Calculated properties

- rhombohedral Ta3 W1 (R-3m), Hᵢ×, 32-atom cell: PBEsol density of states within about 0.4 eV of the Fermi level 0.995 states/eV per atom
- SnGa4S7 (Pc), Cl substituting for S (site 4 of 7), 1 in 14: LDA (remark: doubtful: it includes the strain energy of another functional's geometry) substitution energy 1.15 eV
- K3Ag3As2 (R-3m), Ge substituting for As, 1 in 8: LAK net spin moment of the cell 1 μB, largest spin moment on one atom 0.229 μB
- NiAs-type MgTe (P6₃/mmc), In_{Mg}, 1 in 24: BEEF-vdW computed widest gap near the Fermi level 0.377 eV, computed gap between filled and empty levels 0.000 eV [lab value: undoped MgTe (phase not stated): band gap = 3.6 eV]